First-principles data

When MnRu5Al4 (space group P4/mmm) is calculated with PET-OMat-S (machine-learned potential), the mean atomic volume is 13.5 Å³/atom.

When AgLiCdSiSe3S (space group P1) is calculated with DFT (PBEsol), the mean atomic volume is 23.3 Å³/atom.

When ordered Zr0.25Ti0.75CoGe (space group Pm) is calculated with DFT (PBEsol), the mean atomic volume is 13.8 Å³/atom.

When Ti5SiO12 (space group P1) is calculated with DFT (PBEsol), the mean atomic volume is 17.7 Å³/atom.

We ran DFT (PBEsol) on Zr6Ru2Li3Zn (space group I4mm) and found that its mean atomic volume is 17.6 Å³/atom.

When Ga2Al6N6AsP (space group Cm) is calculated with SevenNet-l3i5 (machine-learned potential), the mean atomic volume is 13.1 Å³/atom.

We ran SevenNet-0+D3(BJ) (machine-learned potential) on InBN2 (space group I-42d) and found that its mean atomic volume is 9.6 Å³/atom.

When MgCd5Te6 (space group Cm) is calculated with DFT (PBEsol), the mean atomic volume is 34.0 Å³/atom.

When TiNb4Ge3 (space group I4/mcm) is calculated with r2SCAN meta-GGA, the mean atomic volume is 16.4 Å³/atom.

We ran DFT (PBEsol) on BAl3N2As2 (space group Cm) and found that its mean atomic volume is 13.9 Å³/atom.

We ran r2SCAN meta-GGA on Zr2TiV6Mn3 (space group Immm) and found that its mean atomic volume is 14.2 Å³/atom.

We ran DFT (PBEsol) on Mn3V2PtC2 (space group Cm) and found that its mean atomic volume is 10.2 Å³/atom.